Q: What does r²SCAN give for the (312) surface plane of Ta2Os4ZnSn [P4/mmm]?
A: The work function is 4.46 eV.

Q: What does r²SCAN give for ScZrP2 [P63/mmc]?
A: The calculated energy band gap is 0.00 eV.